Task: estimate the PET-MAD-S 1.6 (machine-learned potential) result for In6Bi2SbSe3 (space group C2/m).
Answer: elastic Debye temperature 214.9 K

Task: estimate the DFT (PBEsol) result for VB$_3$ (space group #12).
Answer: elastic Debye temperature 1231 K

Q: What does DFT (PBEsol) give for HfZr$_5$O$_6$ (space group #189)?
A: The elastic Debye temperature is 565.1 K.

Task: estimate the EAM (force field) result for CoPtCu$_{12}$ (space group #148) (remark: not the ground state).
Answer: elastic Debye temperature 341.1 K

Task: estimate the MACE-MPA-0 (machine-learned potential) result for Sr2Pd3Au3Ga2 (space group C2/m).
Answer: elastic Debye temperature 187.0 K

Q: What does MACE-MPA-0+D3(BJ) (machine-learned potential) give for LiNbSO (space group #12)?
A: The elastic Debye temperature is 489.2 K.

Q: What does DFT (PBEsol) give for La6SbBi5 (space group C2/m)?
A: The elastic Debye temperature is 192.5 K.

Q: What does PET-MAD-S 1.6 (machine-learned potential) give for Sn$_5$CGe$_4$ (space group #82)?
A: The elastic Debye temperature is 263.9 K.

Task: estimate the DFT (r2SCAN) result for TiSi3O8 (space group Immm).
Answer: elastic Debye temperature 1058 K

Task: estimate the BEEF-vdW result for WNi2 (space group P6/mmm).
Answer: elastic Debye temperature 387.2 K

Task: estimate the DFT (PBEsol) result for TaNb2W6Al3 (space group Immm).
Answer: elastic Debye temperature 268.6 K

Task: estimate the PET-OMAD-S (machine-learned potential) result for Sr$_2$AlTe$_4$ (space group #11).
Answer: elastic Debye temperature 179.0 K

Q: What does PBE0 give for Na2Li2MgZnTe4 (space group Cm)?
A: The elastic Debye temperature is 201.0 K.

Q: What does hybrid DFT (HSE06) give for La$_2$Zn$_2$AlIn (space group #8)?
A: The elastic Debye temperature is 291.7 K.

Q: What does MACE-MPA-0 (machine-learned potential) give for L12 Fe$_3$Ni?
A: The elastic Debye temperature is 353.1 K.

Task: estimate the DFT (PBEsol) result for Pt$_3$Ag$_7$ (space group #25).
Answer: elastic Debye temperature 241.7 K

Q: What does DFT (r2SCAN) give for TaRh$_3$ (space group #166)?
A: The elastic Debye temperature is 471.6 K.

Task: estimate the DFT (PBEsol) result for BaH2TeO2F4 (space group Pmn21).
Answer: elastic Debye temperature 278.3 K

Q: What does PET-OMAD-S (machine-learned potential) give for Ag$_2$Al$_2$STe$_3$ (space group #5)?
A: The elastic Debye temperature is 202.6 K.

Q: What does MACE-MPA-0 (machine-learned potential) give for ScGa$_2$AlN$_4$ (space group #40)?
A: The elastic Debye temperature is 599.8 K.

Task: estimate the DFT (PBEsol) result for AlMg$_2$SbO$_6$ (space group #146).
Answer: elastic Debye temperature 722.7 K

Measurements on CaSiO3 (wollastonite, P-1) find a Debye temperature of 594 K (from elastic constants).
Q: What does DFT (r2SCAN) give for CaSiO$_3$ (space group #63)?
A: The elastic Debye temperature is 945.0 K.

Task: estimate the optB88-vdW result for KLiNb2O6 (space group R3).
Answer: elastic Debye temperature 363.5 K

Q: What does MACE-MPA-0 (machine-learned potential) give for Co$_5$GaC$_2$ (space group #71) (remark: not the ground state)?
A: The elastic Debye temperature is 496.1 K.

Q: What does DFT (r2SCAN) give for Zn$_4$Al (space group #12)?
A: The elastic Debye temperature is 207.6 K.

Task: estimate the DFT (PBEsol) result for CdSc$_2$In (space group #12).
Answer: elastic Debye temperature 279.2 K

Q: What does PET-OMAD-S (machine-learned potential) give for LiAg$_2$PSe$_4$ (space group #121)?
A: The elastic Debye temperature is 176.8 K.

Task: estimate the DFT (PBEsol) result for TiMo2 (space group I4/mmm).
Answer: elastic Debye temperature 443.1 K

Task: estimate the DFT (r2SCAN) result for Ru$_2$Ni$_3$AlSi$_4$ (space group #65).
Answer: elastic Debye temperature 466.3 K

Task: estimate the PET-MAD-S 1.6 (machine-learned potential) result for LaLu$_5$N$_6$ (space group #12).
Answer: elastic Debye temperature 473.2 K

Q: What does PET-MAD-S 1.6 (machine-learned potential) give for Al2PAs (space group I-42d)?
A: The elastic Debye temperature is 447.7 K.

Task: estimate the DFT (r2SCAN) result for TiNbCo$_2$Cu (space group #26).
Answer: elastic Debye temperature 411.1 K